crystal; case; functional; upward displacement of the Mo atom at 14.27 fs [Å]; upward displacement of the Mo atom at 26.73 fs [Å]; upward displacement of the Mo atom at 43.61 fs [Å]; upward displacement of the Mo atom at 62.63 fs [Å]; upward displacement of the Mo atom at 82.24 fs [Å]; upward displacement of the Mo atom at 108.39 fs [Å]
clean Mo(110) surface after addition of 3.6 F/nm²; recoil ejection of Mo from the surface, outward normal kick of 8.331 eV, Mo site with 10 Mo-Mo and 1 Mo-F bonds to the surface, 1.43 Å down from the uppermost atom, 0.84 nm² surface cell at 0 K, one trajectory; r2SCAN molecular dynamics; 0.57; 1.01; 1.54; 2.07; 2.53; 3.04